When Ba4Cl5F3 (space group #215) is calculated with DFT-LDA, the maximum zone-centre vibrational frequency of the computational cell is 230.5 cm⁻¹. When ordered K0.75Na1.25S (space group #215) is calculated with PET-OMAD-S (machine-learned potential), the maximum zone-centre vibrational frequency of the computational cell is 206.4 cm⁻¹. We ran GGA-PBEsol on ordered Al0.75Ga0.25P (space group #215) and found that its maximum zone-centre vibrational frequency of the computational cell is 433.7 cm⁻¹ and its mixing energy relative to AlP and GaP in the F-43m structure is 3.125 meV/atom. We ran GGA-PBEsol on zinc-blende AlAs (space group F-43m) and found that its maximum zone-centre vibrational frequency of the computational cell is 383.0 cm⁻¹.